DFT results

Q: What does r2SCAN+rVV10 give for a (101)-oriented surface of Ag₄TeSe₅ in No. 6 (remark: perhaps lowered by a distortion)?
A: The surface energy is 0.5 J/m2.

Task: estimate the r²SCAN result for a (211)-oriented surface of CoFe₄SiB₂ in No. 140.
Answer: surface energy 2.4 J/m2

Task: estimate the r²SCAN result for a (102)-oriented surface of Zn₂GeSe₄ in No. 121.
Answer: surface energy 0.5 J/m2

Task: estimate the r²SCAN result for a (103)-oriented surface of HfRhLiO₄ in No. 74 (remark: may be polar).
Answer: surface energy 1.5 J/m2

Q: What does r²SCAN give for the (10-11) surface of Li2Ni3Zn4 in P-3m1 (no spin)?
A: The surface energy is 1.3 J/m2.

Task: estimate the GGA-PBEsol result for a (101)-oriented surface of YGe₃ in No. 63.
Answer: surface energy 1.1 J/m2

Q: What does r²SCAN give for a (110)-oriented surface of BeCu₂GeS₄ in No. 121?
A: The surface energy is 0.7 J/m2.

Task: estimate the r²SCAN result for the (211) surface of TmTaB4 in Pbam.
Answer: surface energy 2.3 J/m2